| formula | case | theory | remark | result |
|---|---|---|---|---|
| gas-phase reaction Si5H12 + NH3 → Si(SiH3)3(NH2) + SiH4 | - | r²SCAN-D4//PBE0-D3(BJ) | not checked against measurements | molar enthalpy of reaction, Δ_rH_m, at 298 K -7.3 kJ/mol |
| gas-phase reaction between MoO2Cl2 and Si2H6 yielding the addition product Mo(SiH3O)2Cl2 | - | PBE0-D3(BJ)//ωB97X-D3(BJ) | not checked against measurements | H(products) − H(reactants) at 298 K -156.3 kJ/mol |
| gas-phase reaction ZnMe(NEtMe) → ZnMe(NHMe) + C2H4 | - | CCSD(T)//PBE0-D3(BJ) | not checked against measurements | molar enthalpy of reaction, Δ_rH_m, at 298 K 82.2 kJ/mol |
| homogeneous gas reaction in which Pt(CH2CHCH2)2 oxidatively adds NH3 to afford PtH(CH2CHCH2)2(NH2) | - | PW6B95-D3(BJ)//ωB97X-D3(BJ) | the same calculation in ωB97M-V missed its lab check on transition metals' reaction enthalpies | H(products) − H(reactants) at 298 K 135.3 kJ/mol |
| gas-phase reaction NiHBr → Ni + HBr | - | PBE0-D3(BJ) | not checked against measurements; a ground state's spin is unsure | molar enthalpy of reaction, Δ_rH_m, at 298 K 188.6 kJ/mol; reaction entropy at a temperature of 298 K and a pressure of 1 bar 95 J/(mol K) |
| gas-phase reaction Ir(EtCp)(chd) + NH3 → Ir(NH2)(chd) + EtCpH | chd: 1,3-cyclohexadiene | ωB97M(2)//PBE0-D3(BJ) | not checked against measurements | molar enthalpy of reaction, Δ_rH_m, at 298 K 219.5 kJ/mol |
| gas-phase reaction NiF2 → NiF + F | - | ωB97M(2)//PBE0-D3(BJ) | the program warned about an electronic state | 298 K enthalpy of reaction 470.3 kJ/mol |
| gas-phase silylation Al(CH3CH(CH3)O)(CH3)2 + Si2H6 → Al(SiH3)(CH3)2 + SiH3OCH(CH3)2 | - | PW6B95-D3(BJ)//ωB97X-D3(BJ) | not checked against measurements | H(products) − H(reactants) at 298 K 55.1 kJ/mol |
| gas-phase reaction HfCpCl3 + SiCl(OSiH3)3 → HfCl4 + Si(OSiH3)3(cyclo[CHCHCHCHCH]) | second reactant: a molecular model of a chloride; surface modeled: silica | PW6B95-D3(BJ)//ωB97X-D3(BJ) | not checked against measurements | H(products) − H(reactants) at 298 K 91.4 kJ/mol |
| gas-phase reaction C2H4 → CH2CH + H | - | r²SCAN-D4//PBE0-D3(BJ) | - | 298 K enthalpy of reaction 439.4 kJ/mol |
| gas-phase reaction Ir(cod)Cp → Ir(cod) + Cp | cod: 1,5-cyclooctadiene | ωB97M(2)//PBE0-D3(BJ) | not checked against measurements | 298 K enthalpy of reaction 515.6 kJ/mol |
| gas-phase reaction Pb(OtBu)2 → Pb(OH)(OtBu) + Me2C=CH2 | - | r²SCAN-D4//PBE0-D3(BJ) | not checked against measurements | molar enthalpy of reaction, Δ_rH_m, at 298 K 60.5 kJ/mol |
| gas-phase reaction Li(OMe) → LiH + HCHO | - | ωB97M-V//PBE0-D3(BJ) | not checked against measurements | molar enthalpy of reaction, Δ_rH_m, at 298 K 224.8 kJ/mol; reaction Gibbs free energy at 298 K and 1 bar 184 kJ/mol; reaction Gibbs free energy at 500 K and 1 bar 156 kJ/mol; reaction Gibbs free energy at 700 K and 1 bar 127 kJ/mol |
| gas-phase reaction SiH3(tBu) → SiH2 + isobutane | - | CCSD(T)//PBE0-D3(BJ) | - | molar enthalpy of reaction, Δ_rH_m, at 298 K 214.3 kJ/mol |
| gas-phase reaction Hf(NEt2)4 + HF → HfF(NEt2)3 + HNEt2 | - | PBE0-D3(BJ) | not checked against measurements | molar enthalpy of reaction, Δ_rH_m, at 298 K -123.7 kJ/mol; reaction entropy at a temperature of 298 K and a pressure of 1 bar 29 J/(mol K) |
| vapor-phase SiH2 insertion into a bond of SiH2I2 producing SiH3SiHI2 | - | r²SCAN-D4//ωB97X-D3(BJ) | - | H(products) − H(reactants) at 298 K -258.7 kJ/mol |